When Ca2Fe3RuGe4 [P1, triclinic] is calculated with r2SCAN, the energy of formation is -0.37 eV/atom.